| Formula | Symmetry | System | Method | Remark | Result | expt. |
|---|---|---|---|---|---|---|
| WSSe | - | two-dimensional crystal, -1.5% biaxial strain in its plane | hybrid DFT (HSE06) | doubtful | IP 6.1 eV | - |
| WMoS2Te2 | P-6m2 | - | PBE+D3(BJ) | - | formation enthalpy -0.5 eV atom⁻¹ | - |
| Au4Zn | R-3m | +2.4% biaxial strain in the (0001) plane | DFT-PBE | doubtful | D(E) averaged from about 0.2 eV below to about 0.2 eV above E_F 0.332 states/eV per atom; E_strained − E_unstrained 7.027 meV per atom | - |
| vacancy-ordered double perovskite Cs2SnCl6 | Fm-3m | +2.4% uniaxial strain along [001] | r2SCAN+D3(BJ) | - | conduction-band effective mass 0.58 mₑ | - |
| CuAlSn | I4mm | on the lattice of CuInSn | DFT-PBE | - | D(E) averaged from about 0.2 eV below to about 0.2 eV above E_F 0.461 states/eV per atom; mean magnitude of the group velocity on the Fermi surface 9.645 10⁵ m/s | - |
| CdSnGe2O7 | C2 | +2% uniaxial strain along [100] | HSE06@PBE | - | calculated E_g (direct) 3.814 eV | - |
| ZnNiFe4O8 | R3m | - | rigid-ion Morse (force field) | - | V/N 10 Å3/atom | - |
| CrTiNbN3 | #164 | +3.6% uniaxial strain along [0001] | WC | - | magnetic moment per atom 0.4 Bohr magnetons per atom | - |
| Hf2ZrCN2 | #5 | -2.4% biaxial strain in the (001) plane | SevenNet-0 (machine-learned potential) | - | V/N 12 Å3/atom | - |
| InGaP2 | #8 | - | DFT-PBEsol | - | shortest In–neighbor distance in the first coordination shell 2.507 angstrom; longest In bond length in the first coordination shell 2.566 angstrom | - |
| KYCd2Cl8 | #8 | - | DFT-PBEsol | - | conduction-band effective mass 0.52 mₑ | - |
| LaMnCo | #74 | +1.5% biaxial strain in the (001) plane | DFT-PBE | - | D(E) averaged from about 0.2 eV below to about 0.2 eV above E_F 0.897 states/eV per atom; spin polarization ratio near the Fermi energy -12.60 %; largest on-site spin moment 2.874 μ_B; E_strained − E_unstrained 1.929 meV per atom; average in-plane normal stress (+ tensile, − compressive) 1.134 GPa | - |
| 3C-silicon carbide | - | -2.4% uniaxial strain along [001] | GLLB-SC | - | orientationally averaged effective hole mass (harmonic average) 0.549 mₑ | unstrained SiC (3C, F-43m): hole mass 0.45 m_e |
| Cd2BeSe3 | #156 | - | DFT-PBE | - | calculated E_g (direct) 1.009 eV | - |
| GaAl3P3As | R3m | +2% uniaxial strain along [0001] | DFT-PBEsol | - | V/N 21 Å3/atom | - |
| GeCrTe3 | - | two-dimensional crystal, +1.2% biaxial strain in its plane | hybrid DFT (HSE06) | - | largest on-site spin moment 3.463 μ_B | - |
| Mg2ZnO3 | #187 | -1% biaxial strain in the (0001) plane | DFT (r2SCAN) | - | out-of-plane strain normal to (0001) 0.844 % | - |
| hexagonal boron nitride | - | -1.5% uniaxial strain along [1-100] | hybrid DFT (HSE06) | - | calculated bandgap 4.8 eV | unstrained BN (hexagonal, P63/mmc): band gap 5.9 eV |
| GeSb2Se4 | - | two-dimensional crystal | DFT-PBEsol | doubtful: the gap is so narrow that the bands may be crossed or inverted | calculated E_g (direct) 0.368 eV | - |
| RuO2 | P42/mnm | at 3 GPa | DFT-PBEsol | - | lattice constant a 4.447 angstrom; lattice parameter c 3.089 angstrom; crystallographic density D_x 7.236 g/cm^3; average nearest-neighbor distance ⟨d_NN⟩ 1.925 angstrom; shortest Ru–neighbor distance in the first coordination shell 1.925 angstrom; longest Ru bond length in the first coordination shell 1.968 angstrom | RuO2 (P42/mnm) at ambient pressure: a = 4.49, c = 3.106 Å, density 7.05 g/cm³ |
| Pd3NiSi8 | Pmmm | - | MACE-MPA-0 (machine-learned potential) | - | compression modulus 136 GPa | - |
| TaMoN2 | #174 | - | DFT-PBE | - | formation enthalpy -0.6 eV atom⁻¹ | - |
| Ta2Nb3As5 | C2/m | at 12 GPa | DFT (r2SCAN) | doubtful: the cells may differ in a second way, such as a distortion that only some of them made, so their differences needn't come from the stated change | V/N 17 Å3/atom | - |
| SrCu2O2 | #141 | -2% biaxial strain in the (110) plane | DFT (r2SCAN) | - | E_strained − E_unstrained 5.727 meV per atom; average in-plane normal stress (+ tensile, − compressive) -2.995 GPa | - |
| HfTiS4 | #164 | -2% biaxial strain in the (0001) plane | r2SCAN+D3(BJ) | without LO-TO splitting | highest Γ-point phonon frequency 389 cm⁻¹ | - |
| Li4NaF5 | I4/mmm | +2.25% shear strain between [001] and [100] | PW91 | - | calculated bandgap 8.0 eV | - |
| CoSi | P63/mmc | - | rSCAN | - | D(E) averaged from about 0.2 eV below to about 0.2 eV above E_F 0.831 states/eV per atom; relative energy vs. the P213 polymorph 728.5 meV per atom | - |
| MgCd3Zn4O8 | #8 | - | DFT (r2SCAN) | doubtful: it includes the strain energy of another functional's geometry | formation enthalpy -1.6 eV atom⁻¹ | - |
| wurtzite HgS | P63mc | -3.6% uniaxial strain along [11-20] | DFT-PBE | - | lowest ω_opt(Γ) (< 0 if imaginary) 24.07 cm⁻¹ | - |
| Zn3InGaO6 | #160 | +1.5% uniaxial strain along [0001] | DFT-PBE | - | orientationally averaged effective hole mass (harmonic average) 0.895 mₑ; E_strained − E_unstrained 1.363 meV per atom; σ_uniaxial (tensile > 0) 2.575 GPa | - |
| Mo3ReS6Se2 | P3m1 | +4.5% biaxial strain in the (0001) plane | optB86b-vdW | doubtful | D(E) averaged from about 0.4 eV below to about 0.4 eV above E_F 0.292 states/eV per atom | - |
| ScInO3 | R32 | - | SevenNet-l3i5 (machine-learned potential) | without LO-TO splitting | highest Γ-point phonon frequency 588 cm⁻¹ | - |